Calculated properties

Formula & Symmetry & Functional & Remark & Formation energy referenced to the Immm phases of TiCo and TiNi [meV atom⁻¹] \\
\hline
Ti₃Co₂Ni & C2/c & vdW-DF2 & doubtful: it includes the strain energy of another functional's geometry & -0.407 \\